* gas-phase reaction [GaH2(OtBu)]2 → 2 GaH2(OtBu): a collision-limit estimate on ωB97M(2)//PBE0-D3(BJ) (remark: not checked against measurements) upper-limit estimate of log10(k_∞ / s⁻¹) at T = 200 °C -1.4, upper-limit estimate of log10(k_∞ / s⁻¹) at T = 300 °C 2.4, upper-limit estimate of log10(k_∞ / s⁻¹) at T = 400 °C 5.1